First-principles data

NH2(ads) on clean Ir(111), non-dissociative adsorption, θ = 0.98 nm⁻² by vdW-DF2 => shortest bond from adsorbate N to surface Ir 2.15 Å